First-principles data

DFT-PBEsol gives the band of the antisymmetric As-H stretch of AsH2 bonded to Ge (one mode per cell) at the reacting site after the step AsH3(g) + H* → AsH2* + H2(g) (at a surface Ge atom) on H-covered Ge(111) surface (simulation cell of 1.2 nm²) (remark: the product may have lower forms) an average length of the bonds undergoing the stretching vibration of 1.534 Å.
DFT (r2SCAN) gives an O atom (neighbours Ga at 1.81 Å (which has 3 O), Zn at 1.96 Å (4 O), In at 2.07 Å (5 O); 2.7 Å from the defect) at an O vacancy (charge +1; the missing O was bonded to 2 In, 1 Ga and 1 Zn; nearest metals Zn at 1.7 Å, Ga at 1.9 Å, In at 2.3 Å, In at 2.7 Å and Zn at 3.8 Å) in amorphous InGaZnO4 of low density (5.53 g/cm³) (remark: a learned potential made the glass; this form is never the stable one in HSE06) a s-projected atomic spin population (PAW sphere) of 0.003 electrons and a spin-up minus spin-down p occupancy of the atom's PAW sphere of 0.067 electrons.
ωB97M-V/C-PCM//B3LYP-D4 with no outer waters and a literature proton hydration energy predicts that the aqueous half-reaction [IrCl6]²⁻ + e⁻ ⇌ [IrCl6]³⁻ (remark: the same calculation in ωB97M-V/SMD missed its lab check) has a standard electrode potential relative to the standard hydrogen electrode (SHE) of 1.30 V.
one-shot HSE06 on r²SCAN+rVV10 orbitals and geometries predicts that an unsupported ultrathin film of rutile-phase TiO2 (P42/mnm) consisting of 6 cation planes parallel to (100) (2 added O per 54 Å² on each face, bound as peroxide, 2×2 supercell) (remark: not checked against measurements; the k-mesh can miss a band edge) has a mean ionization potential (IP) of the top and bottom surfaces of 8.51 eV.
RPBE//rev-vdW-DF2 gives SiHN(CH3)2(a) → N(CH3)2(a) + SiH(a) on the molybdenum (321) surface (remark: further bonds break past the saddle) an E_a from the adsorbed reactant of 0.23 eV.
DFT-PBEsol gives randomly placed Si vacancies in Ta2Si (space group #140) (Si-site fraction 19%, overall site fraction 6.2/100) a typical Si–Si nearest-neighbor distance of 2.49 Å, a typical nearest-neighbor distance from Si to Ta of 2.59 Å and a typical Ta–Ta nearest-neighbor distance of 2.77 Å.
DD-PBE0 predicts that oxygen vacancy in amorphous indium–gallium oxide (In:Ga atomic ratio 1:5) (number of atoms: 180, sample index: 4, Fermi level: CBM, reference: ½O2) (remark: a learned potential made the glass; not checked against measurements) has a defect formation energy at the lowest-energy site, q = 0 of 2.71 eV.
DFT (r2SCAN) gives Al (space group Fm-3m) (in shear on (110) along [1-10], other stresses relaxed) (remark: past the first instability in r2SCAN) a relative change in shear-plane spacing at 20% shear strain of -0.3 %, a relative change in shear-plane spacing at 21% shear strain of -0.5 %, a relative change in shear-plane spacing at 21.9% shear strain of -0.8 %, a relative change in shear-plane spacing at 22.8% shear strain of -1.2 % and a relative change in shear-plane spacing at 24.5% shear strain of -2.5 %.
ωB97M-V//ωB97X-D3(BJ) gives gaseous RhF(CO)2 (name: dicarbonylfluororhodium) a Rh 4d contribution to the hole orbital after ionisation without geometry relaxation of 78 %, a Rh 5s contribution to the hole orbital after ionisation without geometry relaxation of 11 %, a F 2p contribution to the hole orbital after ionisation without geometry relaxation of 5 % and a r.m.s. radius of the orbital that loses an electron on vertical ionisation of 1.2 Å.
RPBE//rev-vdW-DF2 predicts that AlH2(Me-amd) adsorbed on Al/Sc-terminated Al3Sc(111) (Me-amd: N,N'-dimethylacetamidinate) (remark: the same calculation in rev-vdW-DF2 missed its lab check; some starts fell apart, so it may be short-lived) has an adsorption energy E_ads (negative = bound) of 0.35 eV and an E_f (vs. Al(s), CH4(g), NH3(g), H2(g)) of 5.33 eV.
HISS gives substitutional S on the N site in β-Si3N4 (space group #176) (N site type: 3 × Si at mean 1.74 Å, spin polarization 1 μB at q = -2 and 0 μB at q = -3, metastable minimum used for q = -2) (remark: it has rearranged away from the named sites; one charge is never the lowest (negative U); such values missed their lab check) a vertical emission energy for radiative capture of an electron by the defect in charge state -2 of 0.34 eV, a vertical excitation energy from the defect level to the CBM, initial charge state -3 of 3.18 eV, an E_em for hole capture at q = -3 (vertical, if radiative) of 3.44 eV and a vertical valence-band-to-defect transition energy, initial charge -2 of 6.28 eV.
PBEsol+SOC + Landauer transport gives the C11b WSi2(110)/C11b WSi2(110) interface containing 7.1 × 10¹⁴ C atoms/cm² (bottom layer named first, in-plane close-packed directions parallel) (remark: the same calculation in r2SCAN missed its lab check on sharp joins of pure metals; an idealized interface; sensitive to the cell, as the crystal has few channels; a lower structure may exist) a specific resistance of 5.94 fΩ m², an electron reflection coefficient R (mean) of 44.0 % and an areal Landauer conductance of 0.07414 ×10¹⁵ S/m².
RPBE-D3//r²SCAN+rVV10 gives MeOH adsorbed on Si(100)-(2×1), with one Cl on each dimer atom (coverage 0.85 per nm², intact) (remark: not checked against measurements) an adsorption energy (negative if bound) of -0.19 eV.
DFT (r2SCAN) gives C at the coincidence interface of Rh(111) with Ti(0001) (one solute atom per 1.00 nm², matched at 16:13 surface cells, rotated by 13.9°, Ti strained by 1.6% and 1.6%) (remark: this method missed its lab check; an idealized interface, with no sites tried inside the Ti; a lower structure may exist; the conductor would break within itself first) a change in Griffith work of interfacial separation per solute atom (Rice-Wang, negative if embrittling), solute on the rhodium fracture surface of -0.15 eV and a ΔW_sep per unit area, solute staying with the Rh slab on separation of -0.02 J/m².
DFT (r2SCAN) gives the complex formed by substitutional Al on the Ga site and substitutional F on the N site in wurtzite GaN (space group #186) (lowest-energy configuration for each charge state) (remark: its two charges lie on unlike sites or axes; not checked against measurements) a (2+/0) level relative to the valence band maximum of 1.98 eV, a pressure coefficient of the energy separation from the VBM up to the (+2/0) level of -6 meV/GPa and a pressure derivative of the (+2/0) level depth below the conduction-band minimum of 42 meV/GPa.
harmonic transition-state theory on r²SCAN+rVV10//rev-vdW-DF2 predicts that the reaction Ta(N(CH3)2)4* → Ta(N(CH3)2)3* + N(CH3)2* on Si-terminated TaSi2(10-12) (remark: the same calculation in rev-vdW-DF2 missed its lab check on barriers) has a log10 of the forward rate constant in s⁻¹ at 200 °C of 6.8, a log10 of the forward rate constant in s⁻¹ at 300 °C of 7.9, a log10 of the forward rate constant in s⁻¹ at 400 °C of 8.6 and a log10 of the reverse rate coefficient in s⁻¹ per surface site at 300 °C, for unit coverages of the reacting species of -9.3.